Calculated properties

With r²SCAN, we obtain for Co at the Σ5 (001) twist grain boundary in fcc Ir (substituting on the most compressed Ir site, one solute atom per 0.74 nm²) (remark: this method missed its lab check) a segregation energy from a substitutional site in bulk Ir (negative if bound) of -0.15 eV.